initially bare TiN(100), with N replaced by 3 Cl at 1.4 per nm², recoil ejection of TiCl from the surface, whole-group outward normal kick of TiCl (shared ligands counted), surface bonds 4 Ti-N + 3 Cl-Ti, Ti depth 2.53 Å below the highest atom, 0.71 nm² cell at 0 K | r2SCAN meta-GGA | mean Bader charge of the Ti bonded to it (before the kick) 1.68 e